{"compound": "Bi₃SbS₂Se₂Te₂", "space_group": "Pm, no. 6", "method": "r2SCAN+D3(BJ)", "formation energy [eV/atom]": -0.3}
{"compound": "V₃Ru₃Ga₂", "space_group": "R3m, no. 160", "method": "r2SCAN+rVV10", "remark": "doubtful: it includes the strain energy of another functional's geometry", "formation energy [eV/atom]": -0.4}
{"compound": "Y₄BSeS₂", "space_group": "Cmmm, no. 65", "method": "HSE", "formation energy [eV/atom]": -1.8}
{"compound": "MgCuHfO₄", "space_group": "Imma, no. 74", "method": "SOGGA", "remark": "doubtful: it includes the strain energy of another functional's geometry", "formation energy [eV/atom]": -2.3}
{"compound": "BaGa₃Al", "space_group": "I4mm, no. 107", "method": "rev-vdW-DF2", "remark": "doubtful: it includes the strain energy of another functional's geometry", "formation energy [eV/atom]": -0.4}
{"compound": "YTlGeBr₆", "space_group": "P312, no. 149", "method": "HSE", "formation energy [eV/atom]": -1.4}
{"compound": "K₃NaAu₂Bi₂", "space_group": "Pm, no. 6", "method": "revTPSS", "remark": "doubtful: it includes the strain energy of another functional's geometry", "formation energy [eV/atom]": -0.3}
{"compound": "ordered In₀.₈Ga₀.₂N", "space_group": "Imm2, no. 44", "method": "PET-OMAD-S+D3(BJ) (machine-learned potential)", "formation energy [eV/atom]": -0.2}
{"compound": "Fe₃Pt₂Ni", "space_group": "C2/m, no. 12", "method": "BLYP", "remark": "doubtful: it includes the strain energy of another functional's geometry", "formation energy [eV/atom]": -0.1}
{"compound": "Ca₄MnCu₅Ni₂As₈", "space_group": "I4̄2m, no. 121", "method": "r²SCAN", "formation energy [eV/atom]": -0.6}
{"compound": "Mo₄S₂Te₅Se", "space_group": "Pm, no. 6", "method": "rVV10", "formation energy [eV/atom]": -0.4}
{"compound": "Ta2Te3", "space_group": "P21/m", "method": "GGA-PBEsol", "remark": "doubtful: the cell's symmetry or starting geometry may have kept it from a lower structure", "formation energy [eV/atom]": -0.3}
{"compound": "magnesium heptaboride (MgB₇)", "space_group": "Imma, no. 74", "method": "LDA+SOC", "formation energy [eV/atom]": -0.1}
{"compound": "Ba₂CaF₆", "space_group": "Immm, no. 71", "method": "HSE", "formation energy [eV/atom]": -4.0}
{"compound": "lutetium trihydride (LuH₃)", "space_group": "P3̄c1, no. 165", "method": "GGA-PBEsol", "formation energy [eV/atom]": -0.7}
{"compound": "BaSrAg2AsSb", "space_group": "Imm2", "method": "MACE-MPA-0 (machine-learned potential)", "formation energy [eV/atom]": -0.8}
{"compound": "Pb₄Sn₂S₂TeSe₃", "space_group": "Amm2, no. 38", "method": "HSE", "formation energy [eV/atom]": -0.5}
{"compound": "Co2ZrGe2", "space_group": "I4/mmm", "method": "GGA-PBEsol", "formation energy [eV/atom]": -0.6}
{"compound": "AgNi3PdSn", "space_group": "R3m", "method": "GAM", "formation energy [eV/atom]": -0.1}
{"compound": "MoRuAl4", "space_group": "Cmmm", "method": "vdW-DF-cx", "remark": "doubtful: it includes the strain energy of another functional's geometry", "formation energy [eV/atom]": -0.3}
{"compound": "SrAgZnSi2", "space_group": "I-4m2", "method": "HSE", "remark": "doubtful: it includes the strain energy of another functional's geometry", "formation energy [eV/atom]": -0.3}
{"compound": "Hf₂ZrRhAu₂Al₃", "space_group": "Amm2, no. 38", "method": "r²SCAN", "formation energy [eV/atom]": -0.8}
{"compound": "LaPSe", "space_group": "Pnma, no. 62", "method": "r²SCAN", "formation energy [eV/atom]": -1.8}
{"compound": "BaSrCaAg₃O₆", "space_group": "Cm, no. 8", "method": "HSE", "formation energy [eV/atom]": -1.4}